Calculated properties

silicon carbide (F-43m, #216), Pb on Si's site at the intrinsic stacking fault on (111), charge 0 by PBEsol on rescaled r2SCAN geometries (VASP) (remark: not checked against measurements) → E_seg at the site nearest the fault plane, negative for binding -0.006 eV, E_seg at the most stable site near the fault, negative for binding -0.038 eV
ruthenium metal (Fm-3m, #225), Mg on Ru's site at the coherent twin boundary on (111) by PBEsol on r2SCAN geometries (remark: not checked against measurements; the reference site may not be converged) → E_seg at the site nearest the fault plane, negative for binding 0.164 eV, E_seg at the most stable site near the fault, negative for binding -0.117 eV
Cu (Fm-3m), Pb on Cu's site at the extrinsic stacking fault on (111) by PBEsol on r2SCAN geometries (remark: not checked against measurements) → E_seg at the site nearest the fault plane, negative for binding -0.098 eV